First-principles data

formula  symmetry  case  functional  result
Cd4Pb2S3Se3  P3m1, trigonal  -  DFT-PBEsol  ρ 5.675 g/cm^3; mean nearest-neighbour (NN) spacing 2.610 angstrom; lattice parameter a 4.241 angstrom; lattice constant c 22.48 angstrom; average of the 4 shortest interatomic distances from the Pb site 2.886 angstrom
wurtzite SnC  P6_3mc, hexagonal  starting from the wurtzite structure  DFT-r2SCAN  ρ 6.761 g/cm^3; mean nearest-neighbour (NN) spacing 2.182 angstrom; lattice parameter a 3.564 angstrom; lattice constant c 5.836 angstrom; shortest interatomic distance involving Sn 2.182 angstrom
Hf-Ta compound Hf3Ta2  P3m1, trigonal  -  DFT-PBEsol  ρ 14.95 g/cm^3; mean nearest-neighbour (NN) spacing 3.023 angstrom; lattice parameter a 3.030 angstrom; lattice constant c 25.07 angstrom; average of the 12 shortest interatomic distances from the Hf site 3.054 angstrom
tantalum niobium oxide TaNbO5  P2_1/m, monoclinic  -  DFT-PBEsol  ρ 6.071 g/cm^3; mean nearest-neighbour (NN) spacing 1.880 angstrom; lattice parameter a 3.909 angstrom; b-axis lattice constant 3.829 angstrom; lattice constant c 12.93 angstrom; conventional unit cell angle β 90.52 deg